Calculated properties

Within SOGGA, a (010)-oriented surface of monoclinic PdCaGe (P2₁/c, #14) (11.4 Å thick film) (remark: doubtful: it includes the strain energy of another functional's geometry) is found to have a surface formation energy of 1.2 J m-2. Within LDA, a (101̄0)-oriented surface of rhombohedral HgCd₂O₃ (R3̄m, #166) (4.9 Å thick film) is found to have a DOS near EF (about ±0.2 eV) of 0.325 states/eV per atom.